r2SCANh run on CuCaO2Br (Cmmm) finished: net magnetic moment μ = 0.0 μB/atom